Simulation summary

aqueous Ge–N bond cleavage by H<sub>2</sub>O<sub>2</sub> (O–O bond intact) in the Ge(OH)<sub>3</sub>-NH<sub>2</sub> cluster model of an oxidized germanium nitride surface, 3 added explicit waters, c(etchant) = 1 mol/L, along the associative path | r2SCAN-D4/SMD//B3LYP-D4 (remark: this method missed its lab check) | Gibbs energy of the third intermediate relative to the separated reactants (adduct, 25 °C) -7.1 kJ/mol | Gibbs energy of the fourth transition state relative to the separated reactants (Ge-O breaks, 25 °C) 2.8 kJ/mol | Gibbs energy of the fourth intermediate relative to the separated reactants (adduct, 25 °C) -34.2 kJ/mol | Gibbs energy of the fifth transition state relative to the separated reactants (Ge-N breaks, 25 °C) 8.9 kJ/mol | Gibbs energy of the product complex relative to the separated reactants (25 °C) -25.0 kJ/mol